Compound & Case & Theory & Remark & ¹⁷O quadrupole coupling C_Q (eQV_zz/h) [MHz] \\
\hline
low-density a-InGaZnO4 (ρ = 5.53 g/cm³) & O atom (bonded to 1 Ga and 2 Zn; 3.51 Å from the defect) at interstitial H (charge +1; as a hydroxyl; nearest metals Ga at 2.3 Å, Zn at 2.6 Å, Zn at 2.9 Å, Zn at 3.6 Å and Zn at 3.6 Å) & LAK on r2SCAN geometries & such values missed their lab check; a learned potential made the glass; includes a lasting rearrangement of the glass & 3.53 \\